Computed values

Within DFT (PBEsol), YGe2NbO8 (I-4, tetragonal) is found to have a volume of 10.5 Å³ per atom.
A sheet of HfSe2 (+2.4% uniaxial strain in its plane, at right angles to a shortest lattice vector) was studied in DFT (PBEsol) (remark: without LO-TO splitting), where its top optical phonon equals 222 cm⁻¹.
Within DFT-LDA, AgGeF6 (P-1, triclinic) (remark: doubtful) is found to have a volume of 11.7 Å³ per atom.
Within DFT (PBE), LiAgCu (Imma, orthorhombic) is found to have an energy of formation of -0.06 eV per atom.